- a-In-Ga-O (cation ratio In:Ga = 3:1), O atom (bonded to 3 In; 2.20 Å from the defect) at an O vacancy (charge +2; the missing O was bonded to 3 In and 1 Ga; nearest metals In at 2.2 Å, Ga at 2.2 Å, In at 2.3 Å, In at 2.5 Å and In at 3.3 Å): LAK on r2SCAN geometries (remark: such values missed their lab check; a learned potential made the glass; the structure isn't a minimum in HSE06) ¹⁷O NMR quadrupolar coupling parameter C_Q 3.13 MHz